Simulation summary

When Lu- and Nb-codoped o-HfO$_{2}$ (Pca2₁), Lu at 12.5% and Nb at 12.5% of the cation sublattice (no applied stress, one quasirandom Hf$_{24}$Lu$_{4}$Nb$_{4}$O$_{64}$ supercell, single-domain homogeneous reversal by way of the T phase (P4_2/nmc)) is calculated with PBEsol (remark: not checked against measurements), the transition-state energy for polarization switching, relative to the initial polar state is 58.6 meV per formula unit, the total energy change on polarization reversal with the dopant configuration frozen is -1.7 meV per formula unit and the ½ΔP on switching, c-axis component is 54.9 μC cm⁻².

When Al migration by the vacancy mechanism in W in Im-3m (on W's site, paired with a vacancy of W) is calculated with optB86b-vdW on r²SCAN geometries (remark: not checked against measurements), the 3D migration barrier is 1.93 eV, the energy of the highest solute–vacancy exchange transition state above the lowest-energy solute–vacancy pair is 0.54 eV and the solute–vacancy binding energy (positive = attractive) is 0.18 eV.